DFT results

r2SCAN meta-GGA predicts that the (11-20) surface of La2Al2Se [R-3m] (8.7 Å film) has a surface energy of 1.15 J/m².

BEEF-vdW predicts that a (110)-oriented surface of MgTiCuIn [P4mm] (6.4 Å film) (remark: doubtful: it includes the strain energy of another functional's geometry) has a surface energy of 1.05 J/m².

r2SCAN meta-GGA gives a (001)-oriented surface of AgGaOS [P21/c] (11.6 Å film) a surface energy of 0.48 J/m².

BLYP gives a (010)-oriented surface of Tl2HfSe3 [P21/m] (7.9 Å film) (remark: doubtful: it includes the strain energy of another functional's geometry) a surface energy of 0.04 J/m².

DFT-LDA predicts that a (10-10)-oriented surface of delafossite copper(I) gallium oxide [R-3m] (4.3 Å film) (remark: doubtful: it includes the strain energy of another functional's geometry) has a surface energy of 2.02 J/m².

HSEsol predicts that a (010)-oriented surface of MgGa2GeO6 [C2/c] (10.4 Å film) (remark: doubtful: it includes the strain energy of another functional's geometry) has a surface energy of 1.28 J/m².

HSE06 hybrid DFT gives a (11-20)-oriented surface of PtAu2 [P-3m1] (7.1 Å film) (remark: doubtful: it includes the strain energy of another functional's geometry) a surface energy of 1.31 J/m².

r2SCAN meta-GGA gives a (11-20)-oriented surface of InAl3PAs3 [P3m1] (4.0 Å film) a surface energy of 0.60 J/m².